DFT results

Compound, Space group, Theory, Remark, Bulk modulus B0 [GPa], lab value
monoclinic Cs1 Ga4 Rb3 S8, C2, PET-OMat-S (machine-learned potential), -, 14, -
monoclinic ordered W0.25Mo0.75S2, Cm, PET-OMat-S+D3(BJ) (machine-learned potential), -, 59, -
tetragonal Al1 Rh1 Ru1 Ti1, P4mm, GGA-PBEsol, "doubtful: differences from other cells or methods may come from unequal k-meshes, smearings or other settings", 221, -
In4Al3GaO12, R3, MACE-MPA-0 (machine-learned potential), -, 168, -
monoclinic C3 Ge3 Pb1 Si4 Sn1, Cm, PET-OMat-S (machine-learned potential), -, 87, -
cubic Ta, Im-3m, r2SCAN meta-GGA, -, 203, bulk modulus = 200 GPa (300 K)
orthorhombic Na3 Sb1, Immm, PET-MAD-S 1.6 (machine-learned potential), -, 22, -
monoclinic Bi2 In1 Sb1 Se2 Te4, Cm, PET-OMat-S+D3(BJ) (machine-learned potential), -, 36, -
monoclinic Co3 Ni1 Si2, P21/m, PET-OMat-S (machine-learned potential), -, 211, -
Ga3As2PO12, C2, GGA-PBEsol, -, 35, -
rhombohedral Hf3 La4 O14 Ti1, R-3m, MACE-MPA-0 (machine-learned potential), -, 177, -
trigonal C1 Nb1 Ta1, P3m1, PET-OMat-S (machine-learned potential), -, 220, -